First-principles data

DFT (r2SCAN) gives a neutral oxygen monovacancy (V_O) in trigonal BaTa2O6 (barium metatantalate) (P-31m) (O-rich) a defect formation energy of 6.20 eV.